Simulation summary

According to r2SCAN+rVV10, monoclinic MgPNS₂ (space group #14) has a mean atomic volume of 17.5 Å^3/atom.

According to r2SCAN meta-GGA, monoclinic vanadium zinc carbide VZnC (space group #12) has a density of 6.47 g cm⁻³, an energy relative to competing phases of 74 meV/atom, an atomisation energy per atom of 4.92 eV per atom and a Fermi-level density of states of 0.41 per eV per atom.

At the HSE06 hybrid DFT level, HoOBr (space group R-3m) (remark: 4f levels left out) shows a calculated bandgap of 4.89 eV.

At the r2SCAN meta-GGA level, monoclinic barium antimonide BaSb₂ (space group #14) shows a density of 5.42 g cm⁻³ and an atomisation energy per atom of 3.22 eV per atom.

At the r2SCAN meta-GGA level, cubic rhodium arsenide RhAs₃ (space group #204) shows a magnetic moment per atom of 0.00 Bohr magnetons per atom.

According to r2SCAN meta-GGA, rhombohedral vanadium manganese carbide V₂Mn₃C₃ (space group #166) (no spin) has a mean atomic volume of 9.3 Å^3/atom.

According to r2SCAN meta-GGA, NiBeSi (space group Pnma) has a magnetic moment per atom of 0.00 Bohr magnetons per atom.

At the HSE06 hybrid DFT level, monoclinic zirconium molybdenum oxide ZrMo₂O₈ (space group #15) shows a calculated bandgap of 4.35 eV.